DFT results

When a ZnTi₂N(0 0 1) slab in Cmcm is calculated with r²SCAN+rVV10, the surface energy is 2.05 J m-2. We ran HSE06 on YLiSiO₄ in P2₁/c and found that its theoretical E_gap is 6.99 eV. When a SnRhHf(112̄2) slab in P6̄2c is calculated with r²SCAN, the surface energy is 1.44 J m-2. We ran r²SCAN+rVV10 on OsGa3 in P42/mnm and found that its shear elastic modulus is 80 GPa and its tensile modulus is 201 GPa.